HSE predicts that the rhombohedral InGa2B2P5 (11-20) surface (space group R3m, rhombohedral) (slab thickness = 7.3 Å) has a mean distance to the nearest neighbour of 2.115 Å, a distance between the film's outermost nuclei of 6.553 Å and a shortest distance between two atoms of 1.919 Å.

r²SCAN gives the (010) surface of Pt4Pd3 (space group Immm) (3.9 Å film) a mean distance to the nearest neighbour of 2.632 Å, a distance between the film's outermost nuclei of 2.197 Å and a shortest distance between two atoms of 2.571 Å.

HSE gives the (100) surface of BiPO4 (space group Cmcm) (7.0 Å film) a mean distance to the nearest neighbour of 1.621 Å, a distance between the film's outermost nuclei of 4.721 Å and a shortest distance between two atoms of 1.514 Å.

r²SCAN gives the rhombohedral Nb7Rh6 (10-11) surface (space group R-3m, rhombohedral) (slab thickness = 13.3 Å) a mean distance to the nearest neighbour of 2.617 Å, a distance between the film's outermost nuclei of 12.67 Å and a shortest distance between two atoms of 2.549 Å.